{"compound": "Hf4MoSe8Te2", "space_group": "P3m1", "method": "PET-OMAD-S (machine-learned potential)", "remark": "doubtful: it includes the strain energy of another functional's geometry", "energy of formation [eV/atom]": -1.00}
{"compound": "Pd5AuCd2 intermetallic", "space_group": "I4/mmm", "method": "SevenNet-l3i5 (machine-learned potential)", "energy of formation [eV/atom]": -0.28}
{"compound": "Ti2FeIr2CuGa2", "space_group": "P-4m2", "method": "vdW-DF-cx", "remark": "doubtful: it includes the strain energy of another functional's geometry", "energy of formation [eV/atom]": -0.54}
{"compound": "AlSBr", "space_group": "C2/m", "method": "RPA@r2SCAN", "energy of formation [eV/atom]": -1.44}
{"compound": "zirconium ruthenium silicide (ZrRuSi)", "space_group": "Pnma", "method": "HSE", "energy of formation [eV/atom]": -1.11}
{"compound": "titanium indium aluminum oxide (TiIn2AlO6)", "space_group": "R3", "method": "r2SCAN-L", "remark": "doubtful: it includes the strain energy of another functional's geometry", "energy of formation [eV/atom]": -2.39}
{"compound": "MgY2HfO6", "space_group": "R3", "method": "MS0", "remark": "doubtful: it includes the strain energy of another functional's geometry", "energy of formation [eV/atom]": -3.60}
{"compound": "Mo5V3 intermetallic", "space_group": "Cmmm", "method": "MACE-MPA-0 (machine-learned potential)", "energy of formation [eV/atom]": -0.12}
{"compound": "copper manganese fluoride (Cu2MnF6)", "space_group": "C2/m", "method": "GGA-PBEsol", "energy of formation [eV/atom]": -1.79}
{"compound": "titanium nitride (Ti4N3)", "space_group": "Cmmm", "method": "r²SCAN", "energy of formation [eV/atom]": -1.78}
{"compound": "BaY2N2", "space_group": "I4/mmm", "method": "r²SCAN", "energy of formation [eV/atom]": -1.27}
{"compound": "LaAlB2O6", "space_group": "R-3", "method": "r²SCAN", "energy of formation [eV/atom]": -3.20}